Calculations on the (0 0 1) surface of SrNbO₃ (strontium niobium oxide) in Pnma, no. 62 (5.7 Å film) with r²SCAN+D3(BJ)-ATM yield a surface energy of 1.47 J m⁻².
Calculations on a neutral vacancy on the Mo sublattice (V_Mo) in intermetallic Ta₃Mo₂ in I4/mmm, no. 139 (25-atom cell, Mo-rich) with r2SCAN yield a defect formation enthalpy ΔHf of 3.30 eV.
With r2SCAN, we obtain for Re incorporated on the Pt sublattice (Re_Pt) in L12 Pt₃Ag (1 in 24) a lattice parameter along the a axis of 3.967 angstrom, an average distance from the dopant site to its 12 nearest neighbors of 2.764 angstrom and a per-atom volume change ΔV/V0 of -0.124 %.
With PBEsol, we obtain for the HC₂N₃(1 1 0) surface in Cmc2₁, no. 36 (7.7 Å film) a VBM depth below vacuum of 6.60 eV.
With PBEsol, we obtain for Sc3Ir2Co in P-3m1 a transverse sound velocity vt of the polycrystalline aggregate of 2.598 km s⁻¹ and a ΘD (elastic) of 345.3 K.
With HSE06, we obtain for the (100) surface of ScInCrF6 in C2 (5.8 Å film) a surface energy of 0.16 J m⁻².
Calculations on the intermetallic Ag₅Cu(1 1 0) surface in P4/mmm, no. 123 (8.1 Å film) with PBEsol yield a surface energy of 1.19 J m⁻².
Calculations on HfTi₂Sb (hafnium titanium antimonide) in Cmcm, no. 63 with r²SCAN+D3(BJ)-ATM yield a V/N of 19.3 Å3/atom.
Calculations on intermetallic LaRhAl₂ in Cmcm, no. 63 with MACE-MPA-0 (machine-learned potential) yield a Voigt–Reuss–Hill shear modulus of 34.45 GPa, an aggregate Young's modulus Y (VRH) of 88.91 GPa, a Poisson's ratio (Hill) of 0.291, a longitudinal wave speed cL in a polycrystal of 4.439 km s⁻¹, a transverse sound velocity vt of the polycrystalline aggregate of 2.412 km s⁻¹ and a ΘD (elastic) of 291.6 K.
Calculations on Y incorporated on the Sr sublattice (Y_Sr) in Ba₃Sr₂Sb₃ (barium strontium antimonide) in P6₃/mcm, no. 193 (1 in 12) with HSE06 yield a N(E) within ~0.4 eV of EF of 0.379 states/eV per atom.
Calculations on Ir2CoNi in I4/mmm with PBEsol+DMFT yield a max. long-lived d moment (PM state) of 0.502 μ_B and a largest instantaneous d-electron local moment of 1.566 μ_B.
Calculations on the SrGeTeO₆(112̄0) surface in P312, no. 149 (10.2 Å film) with TASK yield a conduction band minimum below the vacuum level of 3.88 eV.
Calculations on intermetallic Au₅In in P2/m, no. 10 with vdW-DF3-opt1 (remark: doubtful: it includes the strain energy of another functional's geometry) yield an E_f of -0.07 eV atom⁻¹.
Calculations on a neutral interstitial O atom (Oᵢ) in NaCaLuH₆ (sodium calcium lutetium hydride) in P6̄, no. 174 (54-atom cell, from the pure elements) with r2SCAN yield a defect formation enthalpy ΔHf of -3.68 eV.
Calculations on a neutral vacancy on the Hg sublattice (V_Hg) (site 4 of 5) in Be₂Hg₅Te₇ (beryllium mercury telluride) in Cm, no. 8 (42-atom cell, from the pure elements) with SevenNet-0 (machine-learned potential) yield a defect formation enthalpy ΔHf of 0.45 eV.
Calculations on Mn incorporated on the Ti sublattice (Mn_Ti) in Ti₂CAs in R3̄m, no. 166 (1 in 14) with MACE-MPA-0 (machine-learned potential) yield a substitution energy of 1.66 eV.